Within MACE-MPA-0+D3(BJ) (machine-learned potential), trigonal ordered In<sub>0.625</sub>Ga<sub>0.375</sub>Te (P3m1, #156) is found to have a bulk modulus K of 21 GPa. MnRu2Al (I4/mmm) (-2% biaxial strain in the (001) plane) was studied in PBEsol, where its cell length a equals 4.092 Å, its lattice constant c equals 6.006 Å, its calculated density equals 9.380 g/cc, its mean distance to the closest neighbouring atom equals 2.538 Å, its minimum first-shell coordination distance d<sub>min</sub> of Al equals 2.538 Å and its maximum distance from Al to its first-shell neighbors equals 2.538 Å.